{"formula": "TiSi", "sg": "Pnma, orthorhombic", "case": "vacancy-assisted iridium migration, on Si's site, paired with a vacancy of Si, axes b < c < a", "xc": "optB86b-vdW on r2SCAN geometries", "remark": "not checked against measurements", "vacancy–solute binding energy, positive for attraction [eV]": 0.42}
{"formula": "RuSi", "sg": "Pm-3m, cubic", "case": "vacancy-assisted hafnium migration, on Ru's site, paired with a vacancy of Ru", "xc": "RPBE on r2SCAN geometries", "remark": "not checked against measurements; may not be converged with the cell's size", "vacancy–solute binding energy, positive for attraction [eV]": 0.30}